Task: estimate the r²SCAN+rVV10 result for FrBi₂S₄ (#2).
Answer: avg. Bader charge (Fr) 0.83 e, avg. Bader charge (Bi) 1.26 e and avg. Bader charge (S) -0.84 e

Q: What does DFT-r2SCAN give for Fe₅Ir (#65)?
A: The calculated band gap including spin-orbit coupling is 0.00 eV.

Q: What does r²SCAN+rVV10 give for SbO₂H₅Cl₆ (#15)?
A: The O–H nearest-neighbor distance is 0.98 Å, the H–Cl nearest-neighbor distance is 2.20 Å and the Sb–Cl nearest-neighbor distance is 2.37 Å.

Task: estimate the DFT-r2SCAN result for Ti₆NiTe₂ (#189).
Answer: heat of formation -0.49 eV/atom

Q: What does DFT-r2SCAN give for V₆MnRu (#38)?
A: The mean Mn spin magnetic moment including the spin polarization it induces is 1.2 μB.

Q: What does DFT-r2SCAN give for Ti₃Ta₃N (#227)?
A: The bare intraband plasma frequency ħω_p is 2.04 eV, the lowest-energy plasmon is 20.34 eV, the α_s (opaque sample) is 37 %, the light transmittance τ_v of a 10 nm layer is 17 % and the average interband ε₂ between 800 and 2500 nm is 57.

Task: estimate the DFT-r2SCAN result for Ti4Co5Al (P4/mmm).
Answer: shear elastic modulus 95.9 GPa, modulus of elasticity in tension 241 GPa, Poisson's ratio 0.25, D_calc 6.57 g/cm3, K 164 GPa and universal anisotropic index 0.03

Q: What does DFT-r2SCAN give for NbFeB (#189)?
A: The principal component of the electric field gradient at the niobium site is -1.49 ×10²¹ V/m², the EFG asymmetry (Nb) is 0.44, the size of the Nb NMR quadrupolar coupling C_Q is 11.5 MHz, the highest NQR transition frequency for Nb is 1.89 MHz, the principal component of the electric field gradient at the iron site is -1.52 ×10²¹ V/m² and the EFG asymmetry (Fe) is 0.14.